Computed values

compound; system; method; remark; ⁸⁹Y Fermi contact coupling a_iso [MHz]; anisotropic ⁸⁹Y hyperfine parameter b (A∥ = a + 2b) [MHz]
bixbyite Y2O3; Si_{Y}-Zr_{Y}, charge +1, spin 1/2, on the Y site with 6 O at a mean 2.28 Å and the Y site with 6 O at a mean 2.28 Å, about C1 symmetry, nucleus: Y with 6 O at 2.21 to 2.66 Å, 3.98 Å from the atom with the most spin; PBEsol on HSE06 geometries; "hardly checked against measurements for such a metal; this charge is never the stable one; the isotropic part lacks core polarization"; -38.9; -3.06